{"compound": "LaIr2", "space_group": "Fd-3m", "method": "r2SCAN", "R(450 nm) [%]": 55, "R(550 nm) [%]": 59, "R(633 nm) [%]": 71, "R(650 nm) [%]": 72}
{"compound": "TiCo6Al5", "space_group": "Cmmm", "method": "r2SCAN", "shear modulus [GPa]": 123, "E [GPa]": 300, "Poisson's ratio ν": 0.22, "mass density [g/cc]": 6.35, "bulk modulus under hydrostatic loading [GPa]": 178, "elastic anisotropy index Aᵁ": 0.25}
{"compound": "Sr2AcPaAs4", "space_group": "P2/m", "method": "r2SCAN+rVV10", "As 4s orbital occupancy per atom": 1.6, "arsenic 4s band centre (filled states only, valence band top at zero) [eV]": -9.58, "As 4p orbital occupancy per atom": 4.1, "arsenic 4p band centre (filled states only, valence band top at zero) [eV]": -1.58}
{"compound": "Ag6CrF12", "space_group": "R-3", "method": "r2SCAN", "bulk elastic modulus [GPa]": 67}
{"compound": "Sr2Pd3BiSb4", "space_group": "P-4m2", "method": "r2SCAN+rVV10", "R(450 nm) [%]": 46, "R(550 nm) [%]": 46, "R(633 nm) [%]": 47, "R(650 nm) [%]": 46}
{"compound": "C16H17N", "space_group": "P21", "method": "r2SCAN+rVV10", "bulk elastic modulus [GPa]": 10}
{"compound": "TlAg2CrCl8", "space_group": "P2/m", "method": "r2SCAN+U+rVV10", "energy separation to the next valence band of the same spin [eV]": 0.02}
{"compound": "HoNi2B2C", "space_group": "I4/mmm", "method": "r2SCAN", "Bader volume averaged over Ho sites [Å^3]": 13.8, "Bader volume averaged over Ni sites [Å^3]": 11.7, "Bader volume averaged over B sites [Å^3]": 6.5, "Bader volume averaged over C sites [Å^3]": 13.6}